Calculated properties

Compound	Symmetry	Case	Functional	Remark	Result
corundum (Al2O3)	-	Fe_i, net spin 0 μB at charge +2 and 1 μB at charge +1, in a metastable form at charge +1	DD-r2SCAN + one-dimensional multiphonon theory with HSE06 coupling	the spin is unsure; a lower electronic state was found; a real capture probably passes through an excited state; from an extrapolated curve; other routes probably dominate; depends on where the coupling is taken; such values missed their lab check badly, and real capture can be far faster	direct nonradiative multiphonon electron capture cross section at room temperature, initial charge state +2 2.9e-19 cm²
monoclinic ZrO2	-	Pt_Zr, charge +2, spin 1, about C1 symmetry, nucleus: Zr with 7 O at 2.06 to 2.26 Å, 4.33 Å from the atom with the most spin	hybrid DFT (HSE06)	hardly checked against measurements for such a metal; a lower, rearranged state exists; the isotropic part lacks core polarization	⁹¹Zr anisotropic hyperfine coupling constant b (A∥ = a + 2b) -1.18 MHz
H-elimination step cyclo[CH2CHCHCHCHCHCHCH]* → cyclo[CCHCH2CHCHCHCHCH]* + H* on an Rh(100) slab	-	-	harmonic transition-state theory on r2SCAN+rVV10//rev-vdW-DF2	the same calculation in rev-vdW-DF2 missed its lab check on barriers	log10 of the rate constant of the forward reaction in s⁻¹ at 200 °C 7.7; log10 of the rate constant of the forward reaction in s⁻¹ at 300 °C 8.7; log10 of the rate constant of the forward reaction in s⁻¹ at 400 °C 9.4; log10 of the reverse rate constant in s⁻¹ at 300 °C, per site at unit coverages 8.4
amorphous 3:2:1 indium-gallium-zinc oxide	-	O atom (bonded to 2 In and 1 Ga; 3.98 Å from the defect) at an O vacancy holding one H (charge +1; as H on metal; the missing O was bonded to 1 In, 2 Ga and 1 Zn; nearest metals Ga at 1.9 Å, In at 2.4 Å, Zn at 2.5 Å, Ga at 2.6 Å and Ga at 3.5 Å)	HSE06 on r2SCAN geometries	such values missed their lab check; a learned potential made the glass	¹⁷O quadrupole coupling constant (C_Q) 6.15 MHz
interstitial Rh in amorphous Si2N2O	-	Fermi level at mid-gap	HSE06 on r2SCAN geometries	not checked against measurements; a learned potential made the glass; no lower charge was tried; the guest binds to a flaw of the glass in some cells	energetically favored charge state 0.00 e
zincblende BAs	-	Ca hopping between interstitial positions, path: the lowest for long-range travel, charge +2	DFT (r2SCAN)	not checked against measurements	lowest principal value of the migration dipole tensor, P_saddle − ⟨P_ground⟩ with the ground state averaged over its orientations (positive when it dilates the lattice) -16.9 eV; ΔP2 (ΔP1 ≤ ΔP2 ≤ ΔP3), principal values of the saddle-point elastic dipole minus the orientation-averaged ground-state dipole, positive = expansive 12.5 eV; largest principal value of the saddle-point elastic dipole tensor relative to the orientationally averaged ground-state dipole tensor (positive for lattice expansion) 12.5 eV
Ru	P63/mmc	Cu-B pair (Cu on Ru's site and interstitial B), 96-site supercell, 1.94 Å apart, sharing 2 host neighbours, B beside 5 Ru	DFT (r2SCAN)	-	shortest B-Ru interatomic distance 2.01 Å
HCO on Cl-precovered Mo(321) (7.2 Cl/nm²)	-	1.11 nm² cell	optB88-vdW//rev-vdW-DF2	the same calculation in rev-vdW-DF2 missed its lab check on clean surfaces	formation energy w.r.t. CH4(g) + H2O(g) + H2(g) 0.79 eV; shift in adsorption energy vs. the clean surface (positive if weaker) 0.64 eV
the reaction SiCl3CH3* → SiCl2CH3* + Cl* on Mo/Si-terminated tetragonal MoSi2(110)	-	-	RPBE//rev-vdW-DF2	not checked against measurements	surface reaction energy ΔE, each adsorbate in its own cell -0.38 eV
non-crystalline Ga-Zn oxide of metal composition Ga:Zn = 2:1	-	O atom (bonded to 2 Ga and 1 Zn at 1.83 to 1.93 Å) (the lower in coupling of 2 such), defect-free, quenched sample 8	DFT (r2SCAN)	such values missed their lab check; a learned potential made the glass	¹⁷O quadrupole coupling constant (C_Q) 4.72 MHz; EFG asymmetry parameter η 0.44
trigonal Nb2N	P-31m, No. 162	Be_Nb, rich limits set by the pure elements or spontaneous vacancies, ignoring other compounds	DFT (r2SCAN)	not checked against measurements	solution energy of Be under Nb-rich conditions, relative to bulk Be 2.41 eV; solution energy of Be under N-rich conditions, relative to bulk Be 0.83 eV
a Si vacancy with added 2 H near the interface of Si4O5N2 on Si(001)	-	1.0 Å into the Si from interface 1	DFT (r2SCAN)	one site in one model; a nearby site is lower; a lower state of another sort isn't counted; not checked against measurements	binding energy of 2 H relative to free atoms (positive = bound), in charge state -1 before and after 5.94 eV; binding energy of 2 H relative to free atoms (positive = bound), in charge state -2 before and after 5.93 eV